{"formula": "decomposition of surface-bound CCHCHO to surface-bound CHCHC and oxygen adatom on Ir(111)", "xc": "optB88-vdW//rev-vdW-DF2", "remark": "the same calculation in rev-vdW-DF2 missed its lab check", "Ea from the adsorbed reactant [eV]": 1.54}
{"formula": "elementary step RuOF* → RuF* + O* on N-covered Ru(0001) with 5.9 preadsorbed N atoms per nm²", "case": "1.02 nm² of surface per periodic cell", "xc": "optB88-vdW//rev-vdW-DF2", "remark": "the same calculation in rev-vdW-DF2 missed its lab check on clean surfaces' barriers", "Ea from the adsorbed reactant [eV]": 0.17, "activation energy of the reverse reaction from the separately adsorbed products [eV]": 0.61, "transition-state energy relative to that on the clean surface, both referenced to the gas phase [eV]": 0.94}
{"formula": "HCN* dissociation to CN* + H* over ε-TaN(10-11) with N termination", "xc": "r²SCAN+rVV10//rev-vdW-DF2", "remark": "the same calculation in rev-vdW-DF2 missed its lab check", "Ea from the adsorbed reactant [eV]": 1.13, "transition-state energy referenced to the vapor-phase reactant [eV]": -2.52}
{"formula": "W(CO)5* → W(CO)4* + CO* on W(110)", "xc": "RPBE//rev-vdW-DF2", "Ea from the adsorbed reactant [eV]": 0.05}
{"formula": "elementary step MoF2* → MoF* + F* on O-covered Mo(110) with 6.2 preadsorbed O atoms per nm²", "case": "1.12 nm² of surface per periodic cell", "xc": "optB88-vdW//rev-vdW-DF2", "remark": "the same calculation in rev-vdW-DF2 missed its lab check on clean surfaces' barriers; the layer rearranges into a higher form than its reference, and a lower one may exist", "Ea from the adsorbed reactant [eV]": 0.49, "activation energy of the reverse reaction from the separately adsorbed products [eV]": 0.46, "transition-state energy relative to that on the clean surface, both referenced to the gas phase [eV]": 0.60}
{"formula": "CH2CNCH2* dissociation into CH2N* and CH2C* on the Al/Rh-terminated RhAl(110) surface", "xc": "r²SCAN+rVV10//rev-vdW-DF2", "remark": "the same calculation in rev-vdW-DF2 missed its lab check", "Ea from the adsorbed reactant [eV]": 1.13}
{"formula": "the reaction Sc(cyclo[C(CH2)CHCHCHCH])* → Sc* + cyclo[C(CH2)CHCHCHCH]* on Al/Sc-terminated Al3Sc(111) precovered with 12.1 N per nm²", "case": "1.16 nm² cell", "xc": "rev-vdW-DF2", "remark": "this method missed its lab check on clean surfaces' barriers; the surface itself rearranges; the layer rearranges into a lower form than its reference; the layer has a lower arrangement that the search missed; counts from the reactant's rearranged layer; the top may be too high, as its layer is in a higher form than the reactant's; may include a further rebuilding of the surface", "Ea from the adsorbed reactant [eV]": 2.71}
{"formula": "the reaction Mo(cyclo[CCHCHCHCHCH])* → Mo* + cyclo[CCHCHCHCHCH]* on Si-terminated hexagonal MoSi2(10-11)", "xc": "RPBE//rev-vdW-DF2", "remark": "the saddle has no imaginary mode on a rigid slab", "Ea from the adsorbed reactant [eV]": 1.36}
{"formula": "surface reaction Hacac(ads) → acac(ads) + H(ads) on Co(0001)", "case": "Hacac: acetylacetone (enol), acac: acetylacetonate", "xc": "optB88-vdW//rev-vdW-DF2", "remark": "the same calculation in rev-vdW-DF2 missed its lab check", "Ea from the adsorbed reactant [eV]": 0.74, "transition-state energy referenced to the vapor-phase reactant [eV]": -0.39}
{"formula": "the reaction iPr-dad* → 2 CH3CH(CH3)NCH* on Ni(111)", "case": "iPr-dad: 1,4-diisopropyl-1,4-diazabutadiene", "xc": "RPBE//rev-vdW-DF2", "Ea from the adsorbed reactant [eV]": 0.44, "transition-state energy referenced to the vapor-phase reactant [eV]": 0.35}
{"formula": "AlHF* → AlF* + H* on the Al-terminated Al3Ti(110) surface", "xc": "r²SCAN+rVV10//rev-vdW-DF2", "remark": "the same calculation in rev-vdW-DF2 missed its lab check", "Ea from the adsorbed reactant [eV]": 0.47}
{"formula": "HCO* → CO* + H* on the Al-terminated RuAl(100) surface", "xc": "RPBE//rev-vdW-DF2", "Ea from the adsorbed reactant [eV]": 0.41}
{"formula": "CH2CNH* → CH2CN* + H* on Ni/Si-terminated NiSi(111)", "xc": "r²SCAN+rVV10//rev-vdW-DF2", "remark": "the same calculation in rev-vdW-DF2 missed its lab check; the surface itself rearranges", "Ea from the adsorbed reactant [eV]": 1.30, "transition-state energy referenced to the vapor-phase reactant [eV]": -1.68}
{"formula": "AlH2(CH2CHCH2)* dissociation into AlH2* and CH2CHCH2* on the Al/Ni-terminated NiAl(110) surface", "xc": "rev-vdW-DF2", "remark": "this method missed its lab check", "Ea from the adsorbed reactant [eV]": 0.57, "transition-state energy referenced to the vapor-phase reactant [eV]": -1.55}
{"formula": "reaction SiBr2CH3* → CH3* + SiBr2* on Si/Ti-terminated C54-TiSi2(131) (axes a < b < c)", "xc": "r²SCAN+rVV10//rev-vdW-DF2", "remark": "the same calculation in rev-vdW-DF2 missed its lab check; only an estimate, as no saddle converged; a reactant or product has no intact minimum", "Ea from the adsorbed reactant [eV]": 1.55}
{"formula": "the reaction CH3CH2CH2* → CH3CH2CH* + H* on Si-terminated Mo3Si(110)", "xc": "RPBE//rev-vdW-DF2", "Ea from the adsorbed reactant [eV]": 0.96}